Calculated properties

r2SCAN+rVV10 predicts that the P<sub>Ti</sub> defect in ilmenite nickel titanate (1 out of 8) (remark: not the ground state) has a substitution energy E<sub>sub</sub> of 5.34 eV. DFT-HSE06 gives the I<sub>Se</sub> defect in Cs<sub>4</sub>CuKO<sub>2</sub>Se (space group P4/mmm) (1 out of 4) (remark: doubtful) a cell spin magnetic moment of 1 Bohr magnetons. DFT-r2SCAN gives AsCa<sub>2</sub>CdP (space group Cmc2<sub>1</sub>) a volume of 24.8 Å³/atom. DFT-PBEsol gives Hg substituting for Al in AlB4N5 (space group I-4) (1 in 4) a cell spin magnetic moment of 0.999 Bohr magnetons and a maximum atom-resolved spin moment of 0.163 Bohr magnetons. DFT (LDA) predicts that a (110) slab of La<sub>2</sub>MgO<sub>4</sub> (space group Cmce) (film 5.0 angstroms in thickness) (remark: doubtful: it includes the strain energy of another functional's geometry) has a specific surface energy of 1.27 J m-2. HSEsol gives the V<sub>Pt</sub><sup>0</sup> defect in CuGaPt<sub>2</sub> (space group I4/mmm) (32 atoms/cell) an electronic density of states near the Fermi level (within about 0.4 eV) of 0.214 states/eV per atom. HSE12s gives Ca4Ni (space group R-3m) an electronic density of states near the Fermi level (within about 0.4 eV) of 0.621 states/eV per atom. DFT-r2SCAN predicts that Fe<sub>4</sub>MnNiPd<sub>2</sub> (space group P4/mmm) has a net magnetic moment μ of 2.08 Bohr magnetons per atom.